When a Si dangling bond bonded to two Si atoms and one Ge atom near the interface of a HfO2/SiO2 gate stack on strained Si0.75Ge0.25(001), Si0.75Ge0.25 at the in-plane lattice constant of Si (0.4 Å into the Si0.75Ge0.25 from interface 1, the upper (001) face of Si0.75Ge0.25 against SiO2, total charge 0, reaction: Si• + H2 → Si-H + H) is calculated with r2SCAN (remark: one path at one site in one model; the released atom ends up bonded, not free; a higher saddle may be missing; only H's modes are counted; the same calculation in HSE06 missed its lab check), the zero-point vibrational energy (ZPVE) correction to the forward barrier height, with H is -0.181 eV, the ZPE correction to the forward barrier (D) is -0.128 eV, the ZPVE correction to the reverse reaction barrier with H is -0.174 eV, the ZPE(transition state) − ZPE(final state) for deuterium is -0.123 eV, the reaction ZPE change, products minus reactants, with ¹H is -0.007 eV and the ZPE(final state) − ZPE(initial state), D isotope is -0.005 eV.
When a Si dangling bond (three Si back-bonds) near the interface of SiO2 on Si0.75Ge0.25(001) coherently strained to Si (0.8 Å into the Si0.75Ge0.25 from interface 2, total charge 0, reaction: Si-F + H2O → Si-OH + HF) is calculated with r2SCAN (remark: one path at one site in one model; may include a change elsewhere in the stack; only H's modes are counted, with one too many at the saddle; not checked against measurements), the zero-point vibrational energy (ZPVE) correction to the forward barrier height, with H is -0.028 eV, the ZPE correction to the forward barrier (D) is -0.020 eV, the ZPVE correction to the reverse reaction barrier with H is 0.019 eV, the ZPE(transition state) − ZPE(final state) for deuterium is 0.014 eV, the reaction ZPE change, products minus reactants, with ¹H is -0.047 eV and the ZPE(final state) − ZPE(initial state), D isotope is -0.034 eV.
When V_O close to the interface in SiO2/Si(001) model 2 (1.4 Å into the amorphous SiO2 from interface 1, total charge 0, reaction: Si-Si + H2O → Si-OH + H-Si) is calculated with r2SCAN (remark: one path at one site in one model; the reactants have a lower arrangement; only H's modes are counted, with one too many at the saddle; not checked against measurements), the zero-point vibrational energy (ZPVE) correction to the forward barrier height, with H is -0.080 eV, the ZPE correction to the forward barrier (D) is -0.056 eV, the ZPVE correction to the reverse reaction barrier with H is 0.013 eV, the ZPE(transition state) − ZPE(final state) for deuterium is 0.009 eV, the reaction ZPE change, products minus reactants, with ¹H is -0.093 eV and the ZPE(final state) − ZPE(initial state), D isotope is -0.066 eV.
When an O vacancy near the interface of amorphous HfO2 on amorphous InGaZn4O7 (1.8 Å into the amorphous HfO2 from interface 2, total charge 0, reaction: the O vacancy + H2 → 2 H on its cations) is calculated with r2SCAN (remark: one path at one site in one model; only H's modes are counted; not checked against measurements), the zero-point vibrational energy (ZPVE) correction to the forward barrier height, with H is -0.162 eV, the ZPE correction to the forward barrier (D) is -0.114 eV, the ZPVE correction to the reverse reaction barrier with H is -0.131 eV, the ZPE(transition state) − ZPE(final state) for deuterium is -0.092 eV, the reaction ZPE change, products minus reactants, with ¹H is -0.031 eV and the ZPE(final state) − ZPE(initial state), D isotope is -0.022 eV.
We ran r2SCAN on a C dangling bond (three Si back bonds) near the interface of SiO2 with the polar faces of 4H-SiC (0.8 Å into the 4H-SiC from interface 2, the C face, (000-1), of 4H-SiC against SiO2, total charge 0, reaction: C• + HF → C-F + H) (remark: one path at one site in one model; only H's modes are counted; not checked against measurements) and found that its zero-point vibrational energy (ZPVE) correction to the forward barrier height, with H is -0.231 eV, its ZPE correction to the forward barrier (D) is -0.163 eV, its ZPVE correction to the reverse reaction barrier with H is 0.019 eV, its ZPE(transition state) − ZPE(final state) for deuterium is 0.013 eV, its reaction ZPE change, products minus reactants, with ¹H is -0.250 eV and its ZPE(final state) − ZPE(initial state), D isotope is -0.177 eV.
We ran r2SCAN on a Si dangling bond (backed by three Si, a centre of the Pb family) near the interface of Si2N2O on Si(001) (0.8 Å into the Si from interface 1, total charge 0, reaction: Si• + HF → Si-F + H) (remark: one path at one site in one model; the released atom ends up bonded, not free; an end point may not be fully relaxed; the path dips below its start; only H's modes are counted; not checked against measurements) and found that its zero-point vibrational energy (ZPVE) correction to the forward barrier height, with H is -0.164 eV, its ZPE correction to the forward barrier (D) is -0.116 eV, its ZPVE correction to the reverse reaction barrier with H is -0.099 eV, its ZPE(transition state) − ZPE(final state) for deuterium is -0.070 eV, its reaction ZPE change, products minus reactants, with ¹H is -0.065 eV and its ZPE(final state) − ZPE(initial state), D isotope is -0.046 eV.
We ran r2SCAN on an O vacancy near the interface of orthorhombic Hf0.5Zr0.5O2(100) on amorphous SiO2 (0.3 Å into the orthorhombic Hf0.5Zr0.5O2 from interface 2, total charge +1, reaction: H in the O vacancy → the vacancy + H on a nearby anion) (remark: one path at one site in one model; only H's modes are counted; not checked against measurements) and found that its zero-point vibrational energy (ZPVE) correction to the forward barrier height, with H is -0.074 eV, its ZPE correction to the forward barrier (D) is -0.052 eV, its ZPVE correction to the reverse reaction barrier with H is -0.160 eV, its ZPE(transition state) − ZPE(final state) for deuterium is -0.114 eV, its reaction ZPE change, products minus reactants, with ¹H is 0.087 eV and its ZPE(final state) − ZPE(initial state), D isotope is 0.061 eV.
We ran r2SCAN on O-vacancy defect near the interface of an amorphous SiO2 film on amorphous InGaZnO4 (model #2) (6.6 Å into the amorphous InGaZnO4 from interface 1, total charge +1, reaction: H in the O vacancy → the vacancy + H on a nearby anion) (remark: one path at one site in one model; the products have a lower arrangement; only H's modes are counted; not checked against measurements) and found that its zero-point vibrational energy (ZPVE) correction to the forward barrier height, with H is -0.053 eV, its ZPE correction to the forward barrier (D) is -0.037 eV, its ZPVE correction to the reverse reaction barrier with H is -0.186 eV, its ZPE(transition state) − ZPE(final state) for deuterium is -0.131 eV, its reaction ZPE change, products minus reactants, with ¹H is 0.133 eV and its ZPE(final state) − ZPE(initial state), D isotope is 0.094 eV.